DFT results

gaseous Ti(OMe)3(SMe)⁺, doublet, cation of: (methanethiolato)trimethoxotitanium; ωB97X-D3(BJ); highest Hirshfeld spin population on one methoxo ligand: 0.02; Hirshfeld spin population on the methanethiolato ligand: 0.95
elementary step CH3NH2* + * → CH2NH2* + H* on Ru(10-11); optB88-vdW//rev-vdW-DF2 (remark: not checked against measurements); reaction energy (each species adsorbed separately): -0.23 eV
gaseous CH2(SiCl3)2, name: bis(trichlorosilyl)methane; ωB97X-D3(BJ); zero-point energy: 1.084 eV
surface reaction WO(C2H4)F3_ads → WOF3_ads + C2H4_ads over W(110); optB88-vdW//rev-vdW-DF2 (remark: this method puts whole depositions too far uphill); reaction energy (each species adsorbed separately): -0.79 eV
B at the Σ5 symmetric tilt GB in bcc Mo with boundary plane (310) and tilt axis [001], solute in interstitial positions, 1.27 per nm² of boundary area; r2SCAN; shortest B-Mo distance: 2.26 Å; Bader charge of the B solute: -1.13 e; expansion normal to the boundary, relative to the clean one: 0.05 Å
CH3CH(ads) → CH2CH(ads) + H(ads) on Si-terminated NbSi2(10-12); rev-vdW-DF2 (remark: not checked against measurements); reaction energy (each species adsorbed separately): -0.06 eV
amorphous 1:2:1 indium-gallium-zinc oxide, O atom (bonded to 2 In and 1 Ga; 3.60 Å from the defect) at interstitial H (charge -1; as a hydroxyl; nearest metals In at 2.6 Å, Ga at 2.6 Å, In at 2.6 Å, Ga at 2.9 Å and Ga at 3.3 Å); r2SCAN (remark: not checked against measurements; a learned potential made the glass; metals trap two of the electrons, and in HSE06 such forms are almost never as stable as charge +1; includes a lasting rearrangement of the glass; without the cell's charged background, about 0.2 eV higher per unit of positive charge; with the core hole its sign may differ); initial-state O 1s binding-energy shift (relative to its element's mean in the defect-free film): -0.49 eV; initial-state O 1s binding-energy shift (relative to the same atom without the defect): 0.16 eV
gaseous CH2=NH, name: methanimine; ωB97X-D3(BJ); Hirshfeld charge on the CH2 group: 0.13 e; Hirshfeld charge on the NH group: -0.13 e
H in an interstitial site at the commensurate Al3Sc(111)/low-quartz SiO2(0001) interface with O termination on the SiO2 side, areal solute density 1/0.87 nm⁻², commensurate 3:4 surface cells, θ = 30°, ε(SiO2) = 1.7%, 1.7%; RPBE (remark: not checked against measurements; an idealized interface, with no sites tried inside the SiO2; the partner has distorted; a lower structure may exist); segregation energy from an interstitial site in bulk Al3Sc (negative if bound) (most stable site): -1.24 eV
gas-phase reaction WCl5 + Si(O)(OSiH3)2 → W(OSiCl(OSiH3)2)Cl4, second reactant: a molecular model of a silanone, which is an Si=O; surface modeled: silica; ωB97X-D3(BJ); W-Cl distance (broken bond, in the product): 4.71 Å; W-Cl Mayer bond order (broken bond, in the product): 0.00; W-O distance (new bond in the product): 1.80 Å; W-O Mayer bond order (new bond in the product): 1.24; Si-Cl distance (new bond in the product): 2.01 Å; Si-Cl Mayer bond order (new bond in the product): 1.29
a-Ta2O5 with a surface OH coverage of 4.7 per nm², (benzene)(1,3-cyclohexadiene)ruthenium adsorbed, cell footprint 1.27 nm²; transition-state theory on r²SCAN+rVV10 (remark: not checked against measurements; one patch of a glass that a learned potential made; the slab has a lower form); Arrhenius activation energy of molecular desorption (250 °C): 1.12 eV; log10 of the prefactor of molecular desorption in s⁻¹ (250 °C): 18.1; log10 of the rate constant of molecular desorption in s⁻¹ (150 °C): 4.8; log10 of the rate constant of molecular desorption in s⁻¹ (250 °C): 7.4; log10 of the rate constant of molecular desorption in s⁻¹ (350 °C): 9.1; log10 of the rate constant of molecular desorption in s⁻¹ (450 °C): 10.3
H2 dissociation (H2* → 2 H*) on Ir(111) with 3.1 preadsorbed acac ligands per nm², 1.61 nm² cell, acac: acetylacetonate; harmonic transition-state theory on rev-vdW-DF2 (remark: this method missed its lab check on clean surfaces' barriers; the layer rearranges into a lower form than its reference; the layer has a lower arrangement that the search missed; the search may have missed a lower arrangement of the layer; no saddle, as the path falls straight to the products); log10 of the backward rate constant in s⁻¹ (300 °C, per site at unit coverages): 8.3
gas-phase dissociative electron attachment e⁻ + GeMe3(OSiMe3) → GeMe2(OSiMe3) + CH3⁻; B2GP-PLYP-D3(BJ)//ωB97X-D3(BJ) (remark: not checked against measurements); thermochemical threshold energy at 0 K: 3.45 eV
gas-phase reaction [Zn(OiPr)2]2 → 2 Zn(OiPr)2; a collision-limit estimate on r²SCAN-D4//PBE0-D3(BJ) (remark: not checked against measurements); log10 of an upper bound on the high-pressure rate constant in s⁻¹ (200 °C): 1.4; log10 of an upper bound on the high-pressure rate constant in s⁻¹ (300 °C): 4.7; log10 of an upper bound on the high-pressure rate constant in s⁻¹ (400 °C): 7.0
gaseous Ge(O)H, name: hydridooxogermanium; ωB97M-V without VV10//ωB97X-D3(BJ) (remark: not checked against measurements); mean static electronic polarizability: 5.62 Å³
CNH2 adsorbed on Al/Sc-terminated Al3Sc(111); RPBE//rev-vdW-DF2 (remark: the same calculation in rev-vdW-DF2 missed its lab check); formation energy (against CH4(g), NH3(g) and H2(g)): 2.30 eV
bixbyite indium oxide, Li incorporated on the In sublattice, indium site of C2 point symmetry, charge q = -2, scattering from mobile carriers omitted, [defect] = 1 × 10²⁶ m⁻³; PBEsol (partly with r²SCAN force constants) + T-matrix and Boltzmann transport (remark: the same calculation in r2SCAN missed its lab check on dopants that give free carriers; the change in the bonds probably reaches beyond the atoms calculated; rough, as an atom is too loosely held to be harmonic); lattice thermal conductivity at 300 K (with only the defect's mass change): 12.2 W/(m K)
AlMe2Cl adsorbed on amorphous SiO2 with 2.1 OSiMe3 and 2.1 OH per nm², molecularly adsorbed at 0.69 per nm²; HSE06-D3//r²SCAN+rVV10 (remark: not checked against measurements; distant slab atoms move, so it may depend on the cell's size; one small patch, and a learned potential made the glass; the surface is metastable, as it has a lower form); adsorption energy (against half a free [AlMe2Cl]2 molecule): -0.69 eV
gas-phase reaction InH2(OSiMe3) → InH + SiMe3(OH); PBE0-D3(BJ) (remark: not checked against measurements); reaction enthalpy at 298 K: 54.6 kJ/mol; reaction entropy at 298 K and 1 bar: 137 J/(mol K)
tetragonal tantalum trialuminide(001) surface (I4/mmm), outer planes as cut: Al2/AlTa/Al2/AlTa at depths of 0.0/2.1/4.3/6.4 Å, axes: 3.8 × 3.8 × 8.6 Å; optB88-vdW//rev-vdW-DF2 (remark: not checked against measurements); surface energy (at mid-range chemical potentials): 1.66 J/m²
aluminum-doped Hf0.5Zr0.5O2, monoclinic P21/c polymorph, 12.5% cation-site substitution, 3.12% of O sites vacant as compensation, relaxed lattice parameters and positions (zero stress), one Hf14Zr14Al4O62 SQS, no configurational averaging; r2SCAN (remark: not checked against measurements); shortest edge of the pseudocubic cell: 5.070 Å; middle edge of the pseudocubic cell: 5.173 Å; longest edge of the pseudocubic cell: 5.261 Å
hexagonal pentatitanium trisilicide (P6_3/mcm), Ni incorporated on the Si sublattice; PBEsol on r²SCAN geometries (remark: not checked against measurements; a lower electronic state may exist); solution energy (against bulk Ni and bulk Si): 1.81 eV
diamond cubic silicon, Cr at a substitutional site, charge -1, spin 3/2, about C3v symmetry, nucleus: Si with 4 Si at 2.36 Å, 3.84 Å from the atom with the most spin, mean of 6 alike; PBEsol on HSE06 geometries; net spin on the atom (in its Voronoi cell): 0.002 electrons
titanium cluster (n = 6) on a bare TaC(100) substrate, energetically preferred flat adsorption geometry; r²SCAN+rVV10 (remark: its magnetic state differs between methods); shortest Ti-Ti distance within the cluster: 2.74 Å; shortest distance to a surface C atom: 2.01 Å; net Bader charge on the cluster: 3.72 e; net Hirshfeld spin moment on the cluster: 8.5 μB; adhesion energy against the free cluster frozen in this shape (positive if bound): 19.14 eV
amorphous InGaZnO4, Zn atom (bonded to 4 O; to 3 O without the defect; 2.69 Å from the defect) at interstitial H (charge +1; as a hydroxyl; nearest metals Ga at 2.5 Å, Zn at 2.5 Å, Zn at 2.7 Å, Ga at 2.7 Å and Ga at 2.8 Å); HSE06 on r²SCAN geometries (remark: such values missed their lab check; a learned potential made the glass; includes a lasting rearrangement of the glass); quadrupole coupling C_Q of ⁶⁷Zn: 42.2 MHz
GaN (wurtzite), Zn content 16.7% and Ti content 16.7% of cation sites, (0001) layer biaxially strained by -2%, one Ga32Zn8Ti8N48 quasirandom cell, no configurational averaging; r2SCAN (remark: the same calculation in r2SCAN+rVV10 missed its lab check); optical permittivity perpendicular to c: 6.09; optical permittivity along c: 6.40
indium and tantalum co-doped Hf0.5Zr0.5O2, antipolar orthorhombic phase (Pbca), at 6.25% and 6.25% of cation sites, respectively, relaxed lattice parameters and positions (zero stress), one Hf14Zr14In2Ta2O64 SQS, no configurational averaging; HSE06 on r²SCAN+rVV10 geometries (remark: not checked against measurements); theoretical band gap (counting any defect levels): 5.35 eV
N_O defect in a-In-Ga-Zn-O with a cation ratio of In:Ga:Zn = 5:1:6, for E_F at the conduction band minimum and ½N2 and ½O2 reservoirs, at the oxygen site formerly bound to zinc at 1.90 and 1.93 Å and indium at 2.09 Å; r2SCAN (remark: a learned potential made the glass; not checked against measurements, and a related check on crystals missed; one site in one model); formation energy (charge +1): 5.21 eV; formation energy (charge -1): 4.24 eV
amorphous 2:1:1 indium-gallium-zinc oxide, O atom (bonded to 2 In and 2 Zn at 1.95 to 2.30 Å), defect-free, melt-quenched sample 4; r2SCAN (remark: such values missed their lab check; a learned potential made the glass); quadrupole coupling C_Q of ¹⁷O: 2.37 MHz; field-gradient asymmetry η: 0.48
gaseous WSF3⁻, singlet, anion of: trifluorosulfidotungsten; PBE0-D3(BJ)//ωB97X-D3(BJ); electronic energy of the triplet relative to the singlet: 0.13 eV
amorphous 1:1:4 indium-gallium-zinc oxide, Ga atom (bonded to 4 O; 3.60 Å from the defect) at an O vacancy holding one H (charge +1; as H on metal; the missing O was bonded to 1 In and 3 Zn; nearest metals Zn at 1.7 Å, Zn at 1.9 Å, In at 2.2 Å, Zn at 2.5 Å and Ga at 3.6 Å); LAK on r²SCAN geometries (remark: such values missed their lab check; a learned potential made the glass; the sign means little, as η is near 1); quadrupole coupling C_Q of ⁷¹Ga: 11.0 MHz
monoclinic zirconia (P2_1/c), Sn incorporated on the Zr sublattice, charge +1, spin 1/2, about C1 symmetry, nucleus: Sn with 7 O at 2.03 to 2.41 Å, part of the defect, 2.17 Å from the atom with the most spin; HSE06; net spin on the atom (in its Voronoi cell): -0.006 electrons; net s spin on the atom (in its PAW sphere): -0.003 electrons; net p spin on the atom (in its PAW sphere): -0.007 electrons; net d spin on the atom (in its PAW sphere): -0.002 electrons; net f spin on the atom (in its PAW sphere): 0.001 electrons